Computed values

We ran r²SCAN on CrPt5Sb in P4/mmm and found that its spectral width of the hyperbolic regime is 0.00 eV and its ⟨ε2^inter⟩ (800–2500 nm) is 40.

When LaRuSi2 in P21/m is calculated with r²SCAN (remark: metallic, and in good metals electrons carry most of the heat), the κe (Wiedemann–Franz, 300 K) is 17 W m⁻¹ K⁻¹, the B/G is 2.03, the longitudinal speed of sound is 5.68 km/s, the shear wave velocity is 3.09 km/s, the vm is 3.45 km/s, the Debye temperature is 384 K and the glass limit of κ_lat is 0.92 W m⁻¹ K⁻¹.